Computed values

Compound	System	Method	Remark	Lasting energy change (of the relaxed slab holding the He and whatever left it, at rest, over the untouched slab and the free projectile) [eV]
bare Si(100), with buckled dimers (p(2×2))	one impact of a neutral 25 eV He atom, incident along the normal, on a line that passes 1.79 Å from Si at the top and 0.84 Å from Si 1.4 Å below the top, slab at 0 K	r²SCAN+rVV10 on r²SCAN geometries	not checked against measurements; a longer run might end differently; one trajectory, not a mean	2.30